DFT results

Calculations on Ag8Bi7ScF32 in I4/mmm with r2SCAN0 yield a heat of formation of -2.29 eV/atom.

With r2SCAN, we obtain for K3TiS3 in C2/m a mean atomic volume of 28.9 Å^3/atom.

Calculations on the (10-10) face of Ta5Ga3B in P63/mcm with RPBE yield a DFT-RPBE adsorption energy E_ads of H of -0.766 eV.

Calculations on a neutral C vacancy in V4GaC3 in P63/mmc (C-rich) with r2SCAN yield a ΔE_f of 0.33 eV.

Calculations on TmNiSn in Pnma with r2SCAN+rVV10 (remark: 4f moments left out) yield a magnetic moment of 0.00 μB per atom.

Calculations on CaNi2Al in Pmma with r2SCAN yield a mean energy for a set of vacant lattice sites of 1.27 eV.

With r2SCAN+U, we obtain for NiP4O11 in P-1 (remark: the magnetic order is undecided) a maximum local magnetic moment of 1.76 Bohr magnetons, a μ_0M_s of 0.12 T and an energy advantage of parallel spin alignment over the best alternative arrangement of 0.0 meV per magnetic atom.

Calculations on the (121) surface of NiPt4 in I4/m with r2SCAN yield a surface energy γ of 1.67 J m-2.

With r2SCAN, we obtain for ZrRu4Ga3 in R-3m a magnetic moment of 0.00 μB per atom.

With r2SCAN, we obtain for the (010) face of Sr2Sc2O5 in Pbam a valence band maximum below the vacuum level of 4.80 eV.

With G0W0 from r2SCAN, we obtain for palmierite-type Ba3Nb2O8 a calculated QP gap at the G0W0 level of 6.71 eV.

Calculations on CaZn16Be15Se32 in I-4 with B3LYP yield a calculated energy gap of 3.58 eV.